Simulation summary

Within r2SCAN+rVV10, Ag adatom on a free-standing 1T-TiS2 monolayer containing a single top-layer S vacancy (remark: not checked against measurements; assumes that the spin changes freely) is found to have a through-sheet diffusion barrier from above, starting at the landing site of 2.26 eV and an energy barrier for penetration through the sheet from below, measured from the landing site of 1.96 eV. a single Ru adatom on free-standing monolayer h-BN with one B monovacancy under 4% biaxial tensile strain was studied in rev-vdW-DF2 on r2SCAN+rVV10 geometries (remark: not checked against measurements; leaving the opening costs more), where its permeation barrier across the sheet, referenced to the landing site equals 1.04 eV. Within RPBE on rev-vdW-DF2 geometries, one In atom on free-standing monolayer 1H-TaS2 with one Ta vacancy (remark: not checked against measurements; a trap on the path costs more to leave; the highest hop lies on one face, not in the crossing) is found to have a permeation barrier across the sheet, referenced to the landing site of 0.11 eV. Within r2SCAN+rVV10, Ta adatom on free-standing 1L 1H-WS2 with a WS6 nanopore (one W and all six S bonded to it absent) (remark: not checked against measurements; the empty opening is metastable; leaving the opening costs more) is found to have a permeation barrier across the sheet, referenced to the landing site of 0.44 eV. one Ti atom on a free-standing 1H-TaS2 monolayer with a top-bottom S vacancy pair at the closest possible separation was studied in RPBE on rev-vdW-DF2 geometries (remark: not checked against measurements), where its permeation barrier across the sheet, referenced to the landing site equals 3.09 eV. Within RPBE on r2SCAN+rVV10 geometries, an isolated Ti atom on suspended defect-free single-layer 2H-MoS2, strained 2% biaxially in tension (remark: not checked against measurements; assumes that the spin changes freely) is found to have a permeation barrier across the sheet, referenced to the landing site of 1.16 eV. single Cr atom on freestanding pristine monolayer MoTe2 in the 1H phase was studied in r2SCAN+rVV10 (remark: not checked against measurements; the top is a crossing of two electronic states; a trap on the path costs more to leave; assumes that the spin changes freely), where its permeation barrier across the sheet, referenced to the landing site equals 1.51 eV. Within rev-vdW-DF2, one Na atom on a free-standing 1H-TaS2 monolayer with a top-bottom S vacancy pair at the closest possible separation (remark: not checked against measurements) is found to have a permeation barrier across the sheet, referenced to the landing site of 3.24 eV. Within rev-vdW-DF2 on r2SCAN+rVV10 geometries, one ruthenium atom on an unsupported, defect-free monolayer of GaSe (remark: not checked against measurements; a trap on the path costs more to leave) is found to have a permeation barrier across the sheet, referenced to the landing site of 0.19 eV. one Ti atom on a free-standing 1H-WSe2 monolayer with a top-bottom Se vacancy pair at the closest possible separation was studied in r2SCAN+rVV10 (remark: not checked against measurements; leaving the opening costs more), where its permeation barrier across the sheet, referenced to the landing site equals 2.35 eV. a single Ir adatom on free-standing monolayer h-BN with one B monovacancy under 2% biaxial tensile strain was studied in HSE06+rVV10 on r2SCAN+rVV10 geometries (remark: not checked against measurements; leaving the opening costs more), where its permeation barrier across the sheet, referenced to the landing site equals 1.75 eV. Within rev-vdW-DF2, one Fe atom on a free-standing trigonal-prismatic (1H) NbS2 monolayer missing one S atom from its upper face (remark: not checked against measurements; a trap on the path costs more to leave; assumes that the spin changes freely) is found to have a through-sheet diffusion barrier from above, starting at the landing site of 1.27 eV and an energy barrier for penetration through the sheet from below, measured from the landing site of 1.73 eV. one Cu atom on free-standing monolayer 1T-SnS2 with two S vacancies, one in each face and as close as they can be was studied in HSE06+rVV10 on r2SCAN+rVV10 geometries (remark: not checked against measurements), where its permeation barrier across the sheet, referenced to the landing site equals 0.88 eV. Within rev-vdW-DF2 on r2SCAN+rVV10 geometries, Na adatom on a free-standing 1T-TiS2 monolayer containing a single top-layer S vacancy (remark: not checked against measurements) is found to have a through-sheet diffusion barrier from above, starting at the landing site of 3.72 eV and an energy barrier for penetration through the sheet from below, measured from the landing site of 3.68 eV. one Li atom on free-standing monolayer 1H-WSe2 with a vacancy of one W and all its six Se neighbours was studied in HSE06+rVV10 on r2SCAN+rVV10 geometries (remark: not checked against measurements; the empty opening is metastable; leaving the opening costs more), where its permeation barrier across the sheet, referenced to the landing site equals 0.09 eV. one Cu atom on a free-standing trigonal-prismatic (1H) MoSe2 monolayer missing one Se atom from its upper face was studied in r2SCAN+rVV10 (remark: not checked against measurements), where its through-sheet diffusion barrier from above, starting at the landing site equals 3.36 eV and its energy barrier for penetration through the sheet from below, measured from the landing site equals 2.00 eV. Within RPBE on r2SCAN+rVV10 geometries, single Li adatom on a free-standing h-BN monolayer containing a single B vacancy (remark: not checked against measurements; leaving the opening costs more) is found to have a permeation barrier across the sheet, referenced to the landing site of 1.45 eV. Within rev-vdW-DF2 on r2SCAN+rVV10 geometries, one W atom on a free-standing 1H-WS2 monolayer with a top-bottom S vacancy pair at the closest possible separation (remark: not checked against measurements) is found to have a permeation barrier across the sheet, referenced to the landing site of 3.23 eV. one Pb atom on a free-standing 1H-WS2 sheet with an isolated W vacancy was studied in RPBE on r2SCAN+rVV10 geometries (remark: not checked against measurements; leaving the opening costs more), where its permeation barrier across the sheet, referenced to the landing site equals 1.83 eV. one Sc atom on a free-standing 1H-WS2 monolayer with a top-bottom S vacancy pair at the closest possible separation was studied in rev-vdW-DF2 on r2SCAN+rVV10 geometries (remark: not checked against measurements), where its permeation barrier across the sheet, referenced to the landing site equals 5.10 eV. single Pb adatom on a free-standing h-BN monolayer containing a single N vacancy was studied in HSE06+rVV10 on r2SCAN+rVV10 geometries (remark: not checked against measurements), where its through-sheet diffusion barrier from above, starting at the landing site equals 6.54 eV and its energy barrier for penetration through the sheet from below, measured from the landing site equals 6.54 eV. Within r2SCAN+rVV10, one Pd atom on free-standing monolayer 1H-MoTe2 with one Te vacancy in the upper face (remark: not checked against measurements) is found to have a through-sheet diffusion barrier from above, starting at the landing site of 3.28 eV and an energy barrier for penetration through the sheet from below, measured from the landing site of 1.29 eV. one Ni atom on free-standing monolayer h-BN with a single B vacancy, at 2% biaxial tension was studied in RPBE on r2SCAN+rVV10 geometries (remark: not checked against measurements; leaving the opening costs more), where its permeation barrier across the sheet, referenced to the landing site equals 0.83 eV. Within r2SCAN+rVV10, lone W atom on a substrate-free pristine hexagonal bilayer SiO2 membrane (remark: not checked against measurements; the top is a crossing of two electronic states; a lower site may be missing; a trap on the path costs more to leave; assumes that the spin changes freely) is found to have a permeation barrier across the sheet, referenced to the landing site of 1.40 eV.